Computed values

aqueous-phase TS2 for H₃O⁺ acid hydrolysis of the Al-Sb bond in the AlSb model cluster Al(OH)₂(H₂O)-SbH₂, 3 further explicit waters, etchant at 1 mol/L, hydrolysis; at this point: H transfer | ωB97M-V/SMD//B3LYP-D4 | IAO charge on the leaving Sb -0.14 e